Calculated properties

r²SCAN+rVV10 run on Au_6 on single-layer MoSe2, most stable three-dimensional or standing geometry finished: shortest Au-Au internuclear distance in the cluster = 2.60 angstrom, closest contact with a surface Se atom = 2.51 angstrom, sum of the Bader charges of the cluster atoms = -0.21 e, net spin magnetization of the cluster by Hirshfeld partitioning = 0.0 μB, E_adh, frozen free-cluster reference (positive = bound) = 2.18 eV
r²SCAN+rVV10 run on cluster of 2 Au atoms on α-cristobalite SiO2(101) terminated by 2.4 OSi(CH3)3 and 2.4 OH groups per square nanometer, most stable of the structures adsorbed flat (remark: may include a change of the surface itself; an atom lies within the surface) finished: shortest Au-Au internuclear distance in the cluster = 2.48 angstrom, closest contact with a surface H atom = 2.12 angstrom, sum of the Bader charges of the cluster atoms = -0.06 e, net spin magnetization of the cluster by Hirshfeld partitioning = 0.0 μB, E_adh, frozen free-cluster reference (positive = bound) = 1.80 eV
r²SCAN+rVV10 run on supported 2-atom Au cluster on hydroxylated m-HfO2(-111) bearing 2.3 terminal and 2.3 bridging OH groups per square nanometre, most stable three-dimensional or standing geometry finished: shortest Au-Au internuclear distance in the cluster = 2.47 angstrom, closest contact with a surface O atom = 2.10 angstrom, sum of the Bader charges of the cluster atoms = -0.10 e, net spin magnetization of the cluster by Hirshfeld partitioning = 0.0 μB, E_adh, frozen free-cluster reference (positive = bound) = 1.91 eV